## MoFeCsO5 [Pnma, #62]
DFT (r2SCAN) results
B0: 23 GPa

## NiFe2O4 [Pmma]
r2SCAN+U results
B0: 191 GPa
measured: NiFe2O4 (Fd-3m): bulk modulus = 187.7 GPa (polycrystal, 298 K, adiabatic)

## Magnéli phase V6O11
r2SCAN+U results
B0: 198 GPa

## Co7Al [Im-3m]
DFT (r2SCAN) results
B0: 194 GPa

## CoRu2 [R-3m]
DFT (r2SCAN) results
B0: 282 GPa

## ordered Mg0.5Cd0.5O [R-3m, #166]
DFT (r2SCAN) results
B0: 154 GPa

## Ti13Mn5Cu6O4 [C2/m]
DFT (r2SCAN) results
B0: 148 GPa

## CrScO2 [P2/c, #13]
DFT (r2SCAN) results
B0: 142 GPa